DFT (PBEsol) run on Ta adatom on the Si-terminated C40 TaSi2(10-11) surface, outermost atoms shifted to the lowest-energy configuration found without enlarging the as-cut cell (remark: the same calculation in r2SCAN missed its lab check on pure metals' adatoms; its lowest form is Ta on Si's site plus Si adatom; a lower path may exist) finished: height of the saddle point above the unreconstructed defect for motion across [010] = 1.43 eV